Calculated properties

* splitting of a free RuBr(CO)3 molecule into neutral Ru(CO)3 and Br fragments: ωB97M-V//ωB97X-D3(BJ) (remark: not checked against measurements) bond dissociation energy at 0 K 3.11 eV
* reaction Si3H8* → SiH3SiH2* + SiH3* on Si-terminated tetragonal MoSi2(112) precovered with 12.1 O per nm², slab cell with a surface area of 1.24 nm²: RPBE//rev-vdW-DF2 (remark: the layer has a lower arrangement that the search missed; the surface itself rearranges; may include a further rebuilding of the surface; a lower path, on which other bonds change too, may exist; only an estimate, as no saddle converged; it binds differently on the clean surface) energy of the transition state less that on the clean surface, both relative to the gas 0.70 eV
* free-standing h-BN monolayer with one N vacancy and one Ne atom on its surface, the relaxed defect's two sides differ, and one is called the upper: transition-state theory on rev-vdW-DF2 on r²SCAN+rVV10 geometries (remark: not checked against measurements; rough, by a factor of ten or more; no tunnelling) log10 of the rate of crossing the barrier through the sheet in s⁻¹ (per opening, from the gas at 1 bar, 25 °C) -95.1, log10 of the rate of crossing the barrier through the sheet in s⁻¹ (per opening, from the gas at 1 bar, 400 °C) -38.8
* electron-impact ion-pair formation from gas-phase NH2OH yielding NH2⁺ and OH⁻, parent molecule: hydroxylamine: r²SCAN-D4//ωB97X-D3(BJ) (remark: not checked against measurements) thermochemical threshold energy at 0 K 11.90 eV
* TiO2 (anatase, 8 f.u.) with Sb on 2 of the Ti sites and N on 2 of the O sites, most stable arrangement identified, unstressed, Pmm2 (No. 25): DD-PBE0 on r²SCAN+rVV10 geometries (remark: not checked against measurements) theoretical band gap 2.75 eV
* a free-standing (011) film of 5 cation layers cut from non-polar orthorhombic (Pbcn) HfO2, indexed on a 4.9 × 5.7 × 5.2 Å cell, bare: r²SCAN+rVV10 (remark: not checked against measurements; it may have no barrier to the lower form; only metastable) mean bond length of O bound to 2 cations (at the surface) 1.98 Å, mean Bader charge of O bound to 2 cations (at the surface) -1.27 e, mean bond length of O bound to 3 cations (at the surface) 2.09 Å, mean Bader charge of O bound to 3 cations (at the surface) -1.29 e
* bare Ru(0001), reaction RuCp2 → C10H9Ru* + H* (by C-H scission; RuCp2 = bis(cyclopentadienyl)ruthenium), 1.01 nm² cell, gas at 10 Pa: transition-state theory on r²SCAN+rVV10 (remark: this method missed its lab check on sticking probabilities; a higher saddle may lie on the way; assumes that the H is carried off; crowded by its periodic images; the adsorbed molecule has a nearly broken bond) log10 of the net rate per site in s⁻¹, ignoring competing reactions (150 °C) 4.2, log10 of the net rate per site in s⁻¹, ignoring competing reactions (250 °C) 4.2, log10 of the net rate per site in s⁻¹, ignoring competing reactions (350 °C) 4.1, log10 of the net rate per site in s⁻¹, ignoring competing reactions (450 °C) 4.1
* an O vacancy holding one H in amorphous In-Ga-Zn oxide (In:Ga:Zn = 1:3:6), charge -1, with H bonded to Zn at 1.65 Å, In at 1.92 Å, and 2.50 Å from the nearest O: r2SCAN (remark: a learned potential made the glass; this method's wavenumbers just missed their lab check) highest harmonic wavenumber of H 1688 cm-1, Bader charge of H -0.49 e
* Si–C bond cleavage in the SiC or SiCO cluster model Si(OH)3-CH2SiH3 by HF in aqueous solution, 1 further explicit water, etchant at 1 mol/L, dissociative path: ωB97M-V/C-PCM//B3LYP-D4 (remark: this method missed its lab check) Gibbs energy barrier at 25 °C (largest rise from the reactants or any minimum reached first) 167.0 kJ/mol, log10 of the Eyring rate per bond in s⁻¹ (25 °C, 1 mol/L of etchant) -16.5
* the gas-phase dissociative ionization e⁻ + WO2H2 → W(O)H2⁺ + O + 2 e⁻: B2GP-PLYP-D3(BJ)//ωB97X-D3(BJ) (remark: not checked against measurements) thermochemical threshold energy at 0 K 15.93 eV
* surface reaction Al(CH3)3_ads → Al(CH3)2_ads + CH3_ads on Rh(111) with a Cl precoverage of 6.0 × 10¹⁴ atoms/cm², slab cell with a surface area of 1.01 nm²: r²SCAN+rVV10//rev-vdW-DF2 (remark: the same calculation in rev-vdW-DF2 missed its lab check on clean surfaces' barriers; the layer rearranges into a higher form than its reference, and a lower one may exist; the slab's lower magnetic state isn't used) activation barrier from the adsorbed reactant 0.06 eV, energy of the transition state relative to the gas-phase reactant -1.80 eV, energy of the transition state less that on the clean surface, both relative to the gas 0.84 eV
* amorphous InGaZnO4, Zn atom (bonded to 4 O; 3.21 Å from the defect) at interstitial H (charge -1; as H on metal; nearest metals Zn at 1.6 Å, Zn at 1.7 Å, Zn at 3.0 Å, Ga at 3.1 Å and Zn at 3.2 Å): r2SCAN (remark: such values missed their lab check; a learned potential made the glass; usually not the lowest form at this charge) quadrupole coupling C_Q of ⁶⁷Zn 22.0 MHz, field-gradient asymmetry η 0.48
* InAl7N8 (Cm), Y on Al's site, an ordered alloy, on the 2a site with 4 N neighbours at a mean 1.91 Å: HSE06 (remark: this charge state isn't settled) distance from the Y atom to its nearest neighbour, N (charge 0) 2.16 Å, displacement of the Y atom from the lattice site (charge 0) 0.04 Å
* the gas-phase ion-pair formation e⁻ + RuCl3(NH2) → RuCl2(NH2)⁺ + Cl⁻ + e⁻: r²SCAN-D4//ωB97X-D3(BJ) (remark: not checked against measurements) thermochemical threshold energy at 0 K 7.57 eV
* helium–mercury neutral-atom pair in isolation, lowest state found, E(AB) − E(A) − E(B): scalar-relativistic CCSD(T) (remark: not checked against measurements) interaction energy (2.4 Å apart) 0.279 eV, interaction energy (2.6 Å apart) 0.144 eV, interaction energy (2.8 Å apart) 0.070 eV, interaction energy (3 Å apart) 0.031 eV
* dissociative electron attachment to gas-phase RuH2(CO)2 yielding RuH(CO)2⁻ + H: PBE0-D3(BJ)//ωB97X-D3(BJ) (remark: not checked against measurements) thermochemical threshold energy at 0 K 1.14 eV
* Si (Fd-3m), recoiling Si atom, bonded to 4 Si, 144-atom cell at 0 K, kicked along [1 0.31 -0.38], 56° from pointing at a bonded neighbour, on a line that passes 0.2 Å from the Si atom 4.5 Å ahead, one trajectory after a recoil of 17.2 eV: r²SCAN molecular dynamics distance of the struck atom from its site (at 4.17 fs) 0.45 Å, distance of the struck atom from its site (at 5.24 fs) 0.56 Å, distance of the struck atom from its site (at 7.44 fs) 0.78 Å, distance of the struck atom from its site (at 10.91 fs) 1.12 Å, distance of the struck atom from its site (at 17.07 fs) 1.67 Å, distance of the struck atom from its site (at 25.06 fs) 2.34 Å
* hydrogen interstitial (H_i) in amorphous In-Ga oxide with In:Ga = 1:2, realization no. 5 of the 180-atom cell, electron chemical potential at the CBM, atomic reference ½H2: r2SCAN (remark: a learned potential made the glass; the activation energy is too high, to judge by measurements) lowest formation energy plus long-range migration barrier (charge +1) 0.40 eV
* Ce-doped antipolar orthorhombic HfO2 (Pbca, 12.5% cation substitution, dopants filling neighboring cation planes one after another, planes normal to the polar-phase b axis), unstrained Hf28Ce4O64 supercell: HSE06 on r²SCAN+rVV10 geometries (remark: not checked against measurements) theoretical band gap (counting any defect levels) 4.04 eV
* AlCpCl2 adsorbed on Al/Co-terminated CoAl(110): r²SCAN+rVV10//rev-vdW-DF2 (remark: the same calculation in rev-vdW-DF2 missed its lab check; the slab's lower magnetic state isn't used) adsorption energy (negative if bound) -3.64 eV, formation energy (against Al(s), CH4(g), HCl(g) and H2(g)) 0.58 eV
* monoclinic ZrO2 (P21/c), C on O's site next to a vacancy of O, charge -1, spin 1/2, on the O site with 4 Zr at a mean 2.21 Å and the O site with 3 Zr at a mean 2.09 Å, about C1 symmetry, nucleus: Zr with 7 O at 2.06 to 2.28 Å, 3.39 Å from the atom with the most spin: HSE06 (remark: hardly checked against measurements for such a metal; much of the isotropic part may be the PAW potential's error; the isotropic part is numerically unsure by about 3 MHz; the orbital term is left out, and may be large; the isotropic part lacks core polarization) isotropic ⁹¹Zr hyperfine coupling a -9.72 MHz
* θ-Al2O3 (#12), N_O defect, charge +2, spin 1/2, on the O site with 3 Al at a mean 1.83 Å, about C1 symmetry, nucleus: O with 3 Al at 1.73 to 1.87 Å, 2.7 Å from the atom with the most spin: HSE06 principal ¹⁷O hyperfine value (smallest in size) -2.82 MHz, principal ¹⁷O hyperfine value (middle in size) -2.91 MHz, principal ¹⁷O hyperfine value (largest in size) -15.5 MHz, core-polarization part of the isotropic ¹⁷O hyperfine coupling 3.12 MHz
* a-SiBCN containing 8 at.% H (Si28B24N54C8H10 cell), one HF molecule, at the bottleneck of one simulation cell, in a ring of 5 Si, 4 B, 1 C and 8 N atoms, centered 1.73 Å from the nearest atom of the unperturbed glass, shortest contact F–H 1.79 Å: transition-state theory on r²SCAN+rVV10 (remark: not checked against measurements; the glass is a bond-switching model; may hold only below about 10^-2 Pa; for the intact gas, which may also react with the glass; uncertain by an order of magnitude or more; a real film may be far more permeable) log10 of the permeability in mol/(m s Pa) (that cell's, dilute gas, 25 °C) -11.8
* gas-phase dissociation Mo(NtBu)2Cl2 → Mo(NtBu)Cl2 + NtBu: B2GP-PLYP-D3(BJ)//ωB97X-D3(BJ) (remark: not checked against measurements; the double hybrid and the other functionals disagree) bond dissociation energy at 0 K 5.14 eV